With r2SCAN, we obtain for V2GaInO8 in P-1 (2 + 2 superlattice) (remark: doubtful) a hole mass (harmonic mean over directions) of 6.075 m_e.

With r2SCAN, we obtain for BiHfSb in P4/nmm (1 + 1 superlattice) (remark: doubtful) an elastic constant C12 of 85.48 GPa.

With PBEsol, we obtain for La4MgAgPb2 in P4/mmm (1 + 1 superlattice) a formation energy of -0.41 eV per atom.

With SevenNet-0 (machine-learned potential), we obtain for MnCrAsP in Pm (1 + 1 superlattice) a shear modulus (Hill average) of 58.90 GPa, a Young's modulus (Hill average) of 153.5 GPa, a highest zone-centre vibration of the computed cell of 308.6 cm⁻¹, a Poisson's ratio (Hill average) of 0.303, a longitudinal speed of sound in a polycrystal of 5.609 km/s and a transverse speed of sound in a polycrystal of 2.980 km/s.

With PET-OMat-S (machine-learned potential), we obtain for CuRh2W in I4/mmm a volume of 13.9 Å³ per atom.

With MVS, we obtain for rock-salt MnSe (remark: not the ground state) a largest spin moment on one atom of 4.524 μB.

With PBEsol, we obtain for In4RhCo in Pmmm (1 + 1 superlattice) a formation energy of -0.17 eV per atom.

With r2SCAN, we obtain for Zn4Mg2S4TeSe in Cm a mean electron effective mass of 0.21 electron masses.

Calculations on Sc3PS2 in Immm with r2SCAN yield a density of states within about 0.4 eV of the Fermi level of 0.423 states/eV per atom.

With r2SCAN, we obtain for Ni3Mo in P63/mmc a formation energy of 0.01 eV per atom.

Calculations on Zr2Hf2C2SeS in P3m1 (2 + 2 superlattice) with PET-OMAD-S (machine-learned potential) yield a shear modulus (Hill average) of 108.7 GPa, a Young's modulus (Hill average) of 266.0 GPa, a Poisson's ratio (Hill average) of 0.224, a longitudinal speed of sound in a polycrystal of 5.765 km/s, a transverse speed of sound in a polycrystal of 3.439 km/s and an elastic Debye temperature of 457.2 K.

With optB88-vdW, we obtain for IrCr in Pmma a density of states within about 0.4 eV of the Fermi level of 0.953 states/eV per atom.

With BEEF-vdW, we obtain for Al8Fe2CoMn in P4/mmm (1 + 1 superlattice) a density of states within about 0.4 eV of the Fermi level of 0.419 states/eV per atom, a spin polarisation near the Fermi level of -37.33 % and a largest spin moment on one atom of 0.971 μB.

With LDA, we obtain for Ga2Pt4VZr in P-6m2 (1 + 1 superlattice) a density of states within about 0.4 eV of the Fermi level of 0.506 states/eV per atom.

Calculations on Zn3CoMg2 in R-3m with r2SCAN yield a volume of 14.8 Å³ per atom.

Calculations on YAuCd in P4/mmm with PET-OMat-S (machine-learned potential) yield a volume of 22.8 Å³ per atom.

Calculations on AgCaSr in Cmcm with r2SCAN yield a formation energy of -0.15 eV per atom.

Calculations on Hf4WRu in P4/mmm with MACE-MPA-0 (machine-learned potential) yield an elastic constant C44 of 37.67 GPa, a highest zone-centre vibration of the computed cell of 132.5 cm⁻¹, a Poisson's ratio (Hill average) of 0.361, a longitudinal speed of sound in a polycrystal of 3.672 km/s, a transverse speed of sound in a polycrystal of 1.712 km/s and an elastic Debye temperature of 213.8 K.

Calculations on BiYO4 in C2/c with PBEsol yield a volume of 13.1 Å³ per atom.

Calculations on VGdO4 in I41/amd with PBEsol yield a formation energy of -3.07 eV per atom.

With HSE06, we obtain for Ti3Te in Cmcm a formation energy of -0.38 eV per atom.

Calculations on ZnAuPt2Sr2Ba2 in P3m1 (4 + 4 superlattice) with PBEsol yield a calculated band gap of 0.00 eV.

With r2SCAN, we obtain for AgPtRh in P2/m (1 + 1 superlattice) a density of 14.69 g/cm³, a mean distance to the nearest neighbour of 2.716 Å, a lattice constant a of 4.775 Å, a lattice constant b of 2.753 Å, a lattice constant c of 6.978 Å and a β of the conventional cell of 90.28 °.

With EAM (force field), we obtain for Ni6PtPd in P-3m1 (2 + 2 superlattice) a bulk modulus of 180 GPa.